Computed values

DFT-LDA predicts that Pb6CdSe7 in I4/mmm has a calculated band gap of 0.52 eV. r2SCAN meta-GGA predicts that Al10NiCo3Ti2 in Amm2 (+0.8% axial strain in the [010] direction) has a calculated band gap of 0.00 eV. r2SCAN meta-GGA gives PdNiCa2O6 in R-3 (R-3 ordered phase, 0% dissimilar pairs) a calculated band gap of 0.91 eV. MS2 gives TlInB2O6 in R-3 a calculated band gap of 1.85 eV. r2SCAN meta-GGA predicts that Ni15CoFe4 in P4/mmm (under 3 GPa pressure) has a calculated band gap of 0.00 eV. DFT (PBEsol) predicts that Hg6S5Te in C2 (in the Cd6S5Te lattice) has a calculated band gap of 0.00 eV. HSE06 hybrid DFT gives Ga5In2P6Sb in R3m a calculated band gap of 0.76 eV. r²SCAN+rVV10 predicts that TiNi5Cu2 in I4/mmm (-0.8% biaxial strain in the (001) plane) has a calculated band gap of 0.00 eV. PBEsol+DMFT predicts that Co2AlTi in P4/mmm has a calculated band gap of 0.00 eV. GW (G₀W₀@PBEsol) predicts that AgCuSb2O4 in P1 has a calculated band gap of 2.14 eV. HSE06 hybrid DFT predicts that Be2Zn2STe3 in Pmm2 (at 0.5 GPa) has a calculated band gap of 2.37 eV. HSE06 hybrid DFT predicts that Bi2GeO5 in Cmc21 has a calculated band gap of 3.72 eV. In the lab, Bi2GeO5 (orthorhombic, Cmc21) shows an optical gap of 3.35 eV (powder, nanostructure, from absorption edge near 370 nm, nanosheet microflowers, UV-vis diffuse reflectance). r2SCAN meta-GGA predicts that KNaSrCaI6 in R3 has a calculated band gap of 4.69 eV. PBE0 gives Al2GaScO6 in P-3m1 a calculated band gap of 5.94 eV. DFT-LDA gives VZr2N3 in Immm (+0.5% axial strain in the [100] direction) a calculated band gap of 0.00 eV. SOGGA11-X predicts that In2TeSe in P6_3mc has a calculated band gap of 2.40 eV.